{"formula": "PbCdLi2", "sg": "Fm-3m", "xc": "PBE", "formation energy [eV per atom]": -0.26}
{"formula": "ordered Rb0.5K0.5O4Br", "sg": "R3m", "xc": "PBEsol+D3(BJ)", "remark": "doubtful: it includes the strain energy of another functional's geometry", "formation energy [eV per atom]": -0.39}
{"formula": "PbSe (lead monoselenide)", "sg": "Cmcm", "xc": "rev-vdW-DF2", "formation energy [eV per atom]": -0.53, "expt.": "PbSe (Fm-3m): formation enthalpy -102.9 kJ/mol (298 K)"}
{"formula": "Ca3CoNb2O9", "sg": "P1", "xc": "PBE+U", "formation energy [eV per atom]": -3.01}
{"formula": "NbAlPbLaO6", "sg": "F-43m", "xc": "LDA", "formation energy [eV per atom]": -2.91}
{"formula": "CuGe2", "sg": "Fmmm", "xc": "PBE", "remark": "doubtful: it includes the strain energy of another functional's geometry", "formation energy [eV per atom]": 0.16}
{"formula": "CoAl3", "sg": "P4/mmm", "xc": "PET-OMat-S (machine-learned potential)", "formation energy [eV per atom]": -0.27, "expt.": "CoAl3 (phase not stated): formation enthalpy -36.4 kcal/mol (298 K)"}
{"formula": "Mn2Sc3Ge3", "sg": "Cmcm", "xc": "PBE", "formation energy [eV per atom]": -0.60}